| Crystal | Symmetry | Method | Remark | Formation energy [eV/atom] | expt. |
|---|---|---|---|---|---|
| PbCdCs2H6 | Fm-3m, #225 | PBEsol+D3 | - | -0.04 | - |
| cubic NiFe intermetallic | Pm-3m, no. 221 | PBE | - | 0.08 | - |
| orthorhombic Al$_{3}$N$_{2}$As | Imm2, no. 44 | SCAN | doubtful: it includes the strain energy of another functional's geometry | -1.05 | - |
| monoclinic AlCuAs$_{2}$P$_{2}$ | C2, no. 5 | PBEsol | - | -0.10 | - |
| tetragonal CsNa$_{2}$CuTe$_{2}$ (cesium sodium copper telluride) | P4mm, no. 99 | LDA | - | -0.38 | - |
| tetragonal La$_{2}$BAlO$_{6}$ | P4/mmm, no. 123 | PBEsol | - | -2.96 | - |
| Cs2SiF6 | Fm-3m | PBEsol | - | -3.22 | formation enthalpy -2801 kJ/mol (298 K) |
| cubic Sb$_{2}$Ti$_{2}$O$_{7}$ | Fd-3m, no. 227 | SevenNet-0 (machine-learned potential) | - | -2.15 | - |
| rhombohedral BaHfH$_{6}$ (barium hafnium hydride) | R-3m, no. 166 | PBEsol | doubtful: it includes the strain energy of another functional's geometry | -0.30 | - |
| ZnSnPAs | R3m | PET-OMat-S (machine-learned potential) | - | -0.13 | - |
| monoclinic CoSc$_{3}$BC$_{3}$ | Cm, no. 8 | revTPSS | doubtful: it includes the strain energy of another functional's geometry | -0.54 | - |
| rhombohedral ZrV$_{3}$C$_{4}$ (zirconium vanadium carbide) | R-3m, no. 166 | PBE | - | -0.52 | - |
| tetragonal LiPt$_{6}$Mg intermetallic | P4/mmm, no. 123 | PBEsol | - | -0.47 | - |
| monoclinic ZnMgGe$_{2}$O$_{6}$ | Cm, no. 8 | PBE | - | -1.80 | - |
| tetragonal ZrCs$_{2}$F$_{4}$I$_{2}$ | P4/mmm, no. 123 | PBE | - | -2.33 | - |
| trigonal TaC (tantalum carbide) | P3m1, no. 156 | vdW-DF-cx | doubtful: it includes the strain energy of another functional's geometry | 0.48 | TaC (phase not stated): formation enthalpy -144.1 kJ/mol (single crystal, 298.15 K, extrapolated to x = 1 from TaC_x data, oxygen bomb calorimetry) |